First-principles data

| Crystal | Case | Functional | Remark | Shortest bond from adsorbate O to surface Hf [Å] | Shortest bond from adsorbate C to surface O [Å] | Shortest hydrogen bond (O-H···O, from the surface's H to the acceptor) [Å] | Largest change in W-C bond length on adsorption [Å] | Largest change in C-O bond length on adsorption [Å] |
|---|---|---|---|---|---|---|---|---|
| W(CO)6 adsorbed on hydroxylated monoclinic HfO2(-111), with 2.3 terminal OH and 2.3 bridging OH per nm² | coverage 0.76 per nm², intact | r²SCAN+rVV10 | a bond of the surface opens | 2.22 | 1.32 | 2.07 | 0.163 | 0.137 |